r2SCAN meta-GGA predicts that MoNiIrSi₂ [No. 11] has a mass per unit volume of 10.17 g/cm^3, an energy relative to competing phases of 88 meV atom⁻¹, a cohesive energy per atom of 5.86 eV per atom and a density of states at the Fermi level of 0.46 per eV per atom.
r2SCAN meta-GGA gives LiLa₂YHfTiO₉ [No. 2] a mass per unit volume of 6.61 g/cm^3, an energy relative to competing phases of 41 meV atom⁻¹ and a cohesive energy per atom of 6.92 eV per atom.
In the lab, ZnAl2Se4 (chalcopyrite type, I-4) shows a density of 4.37 g/cm³. r2SCAN meta-GGA predicts that ZnAl₂Se₄ [No. 8] has a mass per unit volume of 3.57 g/cm^3, an energy relative to competing phases of 154 meV atom⁻¹ and a cohesive energy per atom of 3.52 eV per atom.
r2SCAN+rVV10 gives Fe2AuAs [Pnma] a mass per unit volume of 10.80 g/cm^3, an energy relative to competing phases of 57 meV atom⁻¹, a cohesive energy per atom of 4.20 eV per atom and a density of states at the Fermi level of 0.48 per eV per atom.
r2SCAN meta-GGA predicts that RhZn [Pm-3m] has a mass per unit volume of 10.50 g/cm^3, a cohesive energy per atom of 3.89 eV per atom and a density of states at the Fermi level of 0.467 per eV per atom.
r2SCAN meta-GGA predicts that BaSrGa₂Se₅ [No. 15] has a mass per unit volume of 4.37 g/cm^3, an energy relative to competing phases of 239 meV atom⁻¹ and a cohesive energy per atom of 3.75 eV per atom.
r2SCAN meta-GGA predicts that Mn₃Co₄Ge [No. 139] has a mass per unit volume of 8.55 g/cm^3, an energy relative to competing phases of 37 meV atom⁻¹, a cohesive energy per atom of 4.25 eV per atom and a density of states at the Fermi level of 0.63 per eV per atom.
r2SCAN+rVV10 gives V₂Mo₃S₁₀ [No. 63] a mass per unit volume of 4.43 g/cm^3, a cohesive energy per atom of 4.91 eV per atom and a density of states at the Fermi level of 0.15 per eV per atom.
r2SCAN meta-GGA gives Mn₄Ir₂AlB₂ [No. 65] a mass per unit volume of 10.41 g/cm^3, an energy relative to competing phases of 81 meV atom⁻¹, a cohesive energy per atom of 5.29 eV per atom and a density of states at the Fermi level of 0.32 per eV per atom.
r2SCAN meta-GGA predicts that Ba3P2F4 [C2221] has a mass per unit volume of 4.34 g/cm^3, an energy relative to competing phases of 21 meV atom⁻¹ and a cohesive energy per atom of 4.92 eV per atom.
r2SCAN meta-GGA predicts that SrScZrN₃ [No. 15] has a mass per unit volume of 4.88 g/cm^3, an energy relative to competing phases of 40 meV atom⁻¹ and a cohesive energy per atom of 6.04 eV per atom.
r2SCAN+rVV10 gives Rb6Cu4Pd5S12 [C2/m] a mass per unit volume of 4.38 g/cm^3, an energy relative to competing phases of 45 meV atom⁻¹ and a cohesive energy per atom of 3.74 eV per atom.